Calculated properties

Task: estimate the r²SCAN result for an O atom (neighbours Ga at 1.84 Å (which has 4 O), Zn at 1.86 Å (4 O), In at 2.21 Å (6 O); 2.34 Å from the defect) at an O vacancy holding one H (charge +1; as H on metal; the missing O was bonded to 1 In and 2 Ga; nearest metals Ga at 1.9 Å, Ga at 2.1 Å, In at 2.3 Å, Zn at 2.8 Å and Zn at 3.1 Å) in InGaZnO4 in the amorphous phase (remark: such values missed their lab check; a learned potential made the glass; includes a lasting rearrangement of the glass).
Answer: oxygen-17 quadrupolar coupling C_Q 4.69 MHz and η (EFG) 0.18